[a calculation of the electrons' pair interaction (RPA screening on LDA's bands, with Morel-Anderson retardation)] LiFeAl2 (No. 123): renormalised Coulomb pseudopotential (phonon energy 25 meV) = 0.10
[a calculation of the electrons' pair interaction (RPA screening on LDA's bands, with Morel-Anderson retardation)] Sc2Zr2MoTc7 (No. 160): renormalised Coulomb pseudopotential (phonon energy 25 meV) = 0.12